According to DFT-r2SCAN, MgSnZn4 (F-43m) has a perceptual lightness L* of 96, a CIE 1976 a* coordinate of 0.00, a CIELAB yellow-blue coordinate b* of 1 and a CIELAB chroma of 1.
At the DFT-r2SCAN level, AsBaPt3 (Cmcm) shows a perceptual lightness L* of 74, a CIE 1976 a* coordinate of 0.00, a CIELAB yellow-blue coordinate b* of -3 and a CIELAB chroma of 3.
At the r2SCAN+rVV10 level, TbSb2 (Cmce) (remark: metallic, and in good metals electrons carry most of the heat) shows a bulk modulus divided by modulus of rigidity of 1.87, a longitudinal speed of sound of 3.77 km s⁻¹, a S-wave velocity VS of 2.11 km s⁻¹, an average sound velocity of 2.35 km s⁻¹, a θ_Debye of 231 K and a κ_min of 0.49 W/m-K.
At the r2SCAN+rVV10 level, RhSe (Cmcm) shows a N_4d(EF) of Rh in states/(eV·Rh atom) of 0.94 and a N_4p(EF) of Se in states/(eV·Se atom) of 0.68.
According to r2SCAN+rVV10, C12H12N10NiO4S2 (P-1) has a number of 3d electrons per nickel atom in filled states of 8.2, a normalized first moment of the occupied Ni 3d projected density of states about the VBM of -1.58 eV, a number of 2p electrons per carbon atom in filled states of 2.2, a normalized first moment of the occupied C 2p projected density of states about the VBM of -5.66 eV, a number of 2p electrons per oxygen atom in filled states of 4.8 and a normalized first moment of the occupied O 2p projected density of states about the VBM of -4.50 eV.
According to DFT-r2SCAN, Ca2FO12P3Sr3 (P1) has a B0 of 84 GPa.
According to r2SCAN+rVV10, C10H7F2N3O (P-1) has a bandgap pressure coefficient αP of -186 meV/GPa, a calculated hydrostatic deformation potential of the gap (dE_g/dlnV) of 2.48 eV, a calculated rate of change of the minimum vertical gap with the natural logarithm of volume of 2.71 eV and a bulk modulus of 13.4 GPa.
According to DFT-r2SCAN, InIrS (Pmn21) has a bandgap pressure coefficient αP of 5.3 meV/GPa, a calculated hydrostatic deformation potential of the gap (dE_g/dlnV) of -0.61 eV, a calculated rate of change of the minimum vertical gap with the natural logarithm of volume of -0.70 eV and a bulk modulus of 115 GPa.
At the DFT-r2SCAN level, InWZr2 (P4/mmm) shows a free-carrier plasma frequency of 3.90 eV, an rms Fermi velocity ⟨v_F²⟩^(1/2) of 4.74 ×10⁵ m/s, an interconnect figure of merit ρλ of 16.0 ×10⁻¹⁶ Ω m², an ωp,min of 3.18 eV, a highest plasma frequency ωp in any direction of 4.21 eV and a product of resistivity and electron mean free path along the most favourable axis of 14.0 ×10⁻¹⁶ Ω m².
At the DFT-r2SCAN level, MgSc4Y (P4/mmm) shows a N_4d(EF) of Y in states/(eV·Y atom) of 0.63 and a N_3d(EF) of Sc in states/(eV·Sc atom) of 0.95.
According to r2SCAN+rVV10 shifted to the HSE06 gap, LiTlSm2S4 (Cmcm) has a refractive index in the long-wavelength limit of 2.46, a high-frequency relative permittivity of 6.05, a real part of the complex refractive index at 589 nm of 2.63, a long-wavelength Δn of 0.051, an optical anisotropy Δn (589 nm) of 0.063 and a lowest photon energy with direct absorption coefficient α_dir ≥ 1 μm⁻¹ of 2.50 eV.
According to DFT-r2SCAN, Ca2Ga6Ru (P-3m1) has an interband part of Im ε(ω) at a photon energy of 3 eV of 15 and an interband part of Im ε(ω) at a photon energy of 5 eV of 6.8.
At the DFT-r2SCAN level, Cu2O3 (Fdd2) shows an electric field gradient Vzz at Cu of -13.0 ×10²¹ V/m², an asymmetry parameter η of the Cu EFG tensor of 0.11, a magnitude of CQ(Cu) of 69.0 MHz and a highest nuclear quadrupole resonance frequency of copper of 34.6 MHz.
At the DFT-r2SCAN level, HfTaNiSi2 (C2/m) shows an average Hf Bader charge of 1.57 e, an average Ta Bader charge of 0.99 e, an average Ni Bader charge of -0.99 e and an average Si Bader charge of -0.79 e.
According to r2SCAN+rVV10, C3H2K2O5 (P21/c) has an average K Bader charge of 0.88 e, an average H Bader charge of 0.32 e, an average C Bader charge of 1.33 e and an average O Bader charge of -1.28 e.
According to DFT-r2SCAN, Sr3Ni2Ge3 (Cmcm) has an electric field gradient Vzz at Ni of -1.15 ×10²¹ V/m², an asymmetry parameter η of the Ni EFG tensor of 0.03, a magnitude of CQ(Ni) of 4.51 MHz and a highest nuclear quadrupole resonance frequency of nickel of 2.26 MHz.
At the DFT-r2SCAN level, B2Nb2Ru (P4/mbm) shows an electric field gradient Vzz at Nb of 3.09 ×10²¹ V/m², an asymmetry parameter η of the Nb EFG tensor of 0.65, a magnitude of CQ(Nb) of 23.9 MHz, a highest nuclear quadrupole resonance frequency of niobium of 3.84 MHz, an electric field gradient Vzz at Ru of 1.42 ×10²¹ V/m² and an asymmetry parameter η of the Ru EFG tensor of 0.00.
According to DFT-r2SCAN, C3Nb2Sn3V4 (C2/c) has a number of 4d electrons per niobium atom in filled states of 4.2, a centre of gravity of the occupied Nb 4d states with respect to the Fermi energy of -3.43 eV, a number of 3d electrons per vanadium atom in filled states of 3.9, a centre of gravity of the occupied V 3d states with respect to the Fermi energy of -2.36 eV, a number of 5s electrons per tin atom in filled states of 1.4 and a centre of gravity of the occupied Sn 5s states with respect to the Fermi energy of -7.95 eV.
At the r2SCAN+rVV10 shifted to the HSE06 gap level, As2F8Zn (C2/c) shows a refractive index in the long-wavelength limit of 1.59, a high-frequency relative permittivity of 2.54, a real part of the complex refractive index at 589 nm of 1.61, a long-wavelength Δn of 0.074, an optical anisotropy Δn (589 nm) of 0.081 and an Abbe number of 46.
According to DFT-r2SCAN, Ti2Ir3Pt3 (Pmmm) has an average Ti Bader charge of 1.67 e, an average Ir Bader charge of -0.50 e and an average Pt Bader charge of -0.61 e.
According to DFT-r2SCAN, IrRh5Sc6 (Cmmm) has an interband part of Im ε(ω) at a photon energy of 0.5 eV of 99, an interband part of Im ε(ω) at a photon energy of 0.75 eV of 65, an interband part of Im ε(ω) at a photon energy of 1 eV of 44, an interband part of Im ε(ω) at a photon energy of 1.25 eV of 25, an interband part of Im ε(ω) at a photon energy of 1.5 eV of 18 and an interband part of Im ε(ω) at a photon energy of 2 eV of 9.8.
According to r2SCAN+rVV10, C20H16Cl2O4S2 (P-1) has a C–H nearest-neighbor distance of 1.08 Å, a shortest C–C bond length of 1.38 Å, an O–S nearest-neighbor distance of 1.44 Å and a C–Cl nearest-neighbor distance of 1.73 Å.
At the r2SCAN+U+rVV10 level, RbAgFeBr5 (C2/c) shows a ΔHf of -0.93 eV atom⁻¹.
At the r2SCAN+U level, AsHfNiO6 (P42nm) shows a d(log moment)/d(log volume) of 2.98 and a bulk modulus of 184 GPa.